Simulation summary

[r2SCAN+rVV10] K3Ca2PaTe6 (C2/m): distance between the nearest protactinium and tellurium atoms = 3.02 angstrom, distance between the nearest calcium and tellurium atoms = 3.18 angstrom, distance between the nearest potassium and tellurium atoms = 3.45 angstrom
[DFT-r2SCAN] CuInSn2 (R3m): distance between the nearest copper and tin atoms = 2.63 angstrom, distance between the nearest copper and indium atoms = 2.99 angstrom
[DFT-r2SCAN] YbCdSn (P-62m): distance between the nearest cadmium and tin atoms = 2.90 angstrom, distance between the nearest ytterbium and tin atoms = 3.22 angstrom
[DFT-r2SCAN] La2Pt12Ga7 (P-6): distance between the nearest platinum and gallium atoms = 2.46 angstrom, distance between the nearest lanthanum and platinum atoms = 3.18 angstrom
[r2SCAN+rVV10] C2H7BF4N4O (P21/c): distance between the nearest hydrogen and nitrogen atoms = 1.01 angstrom, distance between the nearest carbon and oxygen atoms = 1.24 angstrom, distance between the nearest carbon and nitrogen atoms = 1.32 angstrom, distance between the nearest boron and fluorine atoms = 1.38 angstrom
[DFT-r2SCAN] VFe2 (I4/mmm): distance between the nearest vanadium and iron atoms = 2.52 angstrom
[r2SCAN+rVV10] Rb4SnS4 (P-43n): distance between the nearest tin and sulfur atoms = 2.39 angstrom, distance between the nearest rubidium and sulfur atoms = 3.29 angstrom
[DFT-r2SCAN] MgCu8Ga3 (P3m1): minimum Cu–Cu interatomic distance = 2.37 angstrom, distance between the nearest copper and gallium atoms = 2.69 angstrom, distance between the nearest magnesium and copper atoms = 2.79 angstrom
[r2SCAN+rVV10] C17H14Cl2O3 (P-1): distance between the nearest carbon and hydrogen atoms = 1.08 angstrom, distance between the nearest carbon and oxygen atoms = 1.23 angstrom, minimum C–C interatomic distance = 1.35 angstrom, distance between the nearest carbon and chlorine atoms = 1.74 angstrom
[DFT-r2SCAN] ZnGa3Al4 (Imm2): distance between the nearest zinc and aluminum atoms = 2.59 angstrom, distance between the nearest zinc and gallium atoms = 2.59 angstrom, distance between the nearest gallium and aluminum atoms = 2.65 angstrom
[r2SCAN+U] Ba2CoRuO6 (Cm): distance between the nearest cobalt and oxygen atoms = 1.82 angstrom, distance between the nearest ruthenium and oxygen atoms = 1.89 angstrom, distance between the nearest barium and oxygen atoms = 2.78 angstrom
[DFT-r2SCAN] dicesium potassium hexacyanoferrate(III) (Cs2KFe(CN)6) (P21/c): distance between the nearest carbon and nitrogen atoms = 1.16 angstrom, distance between the nearest iron and carbon atoms = 1.91 angstrom, distance between the nearest potassium and nitrogen atoms = 2.81 angstrom, distance between the nearest cesium and nitrogen atoms = 3.24 angstrom